Calculated properties

| Compound | Space group | Method | Formation energy per atom [eV atom⁻¹] |
|---|---|---|---|
| C12H30IN6NaO6 | R-3 | r2SCAN+rVV10 | -0.4 |
| RbRuAsO6 | P312 | r2SCAN | -1.3 |
| Pt2RhGa | Fmmm | r2SCAN | -0.4 |
| BaHfZnAs3 | P21/m | r2SCAN+rVV10 | -0.9 |
| TiTaFeRu | F-43m | r2SCAN | -0.4 |
| BaSrAl2 | Amm2 | r2SCAN | -0.2 |
| SrCu2P4 | I4/mmm | r2SCAN | -0.5 |
| Pd7SnSb2 | I4/mmm | r2SCAN | -0.4 |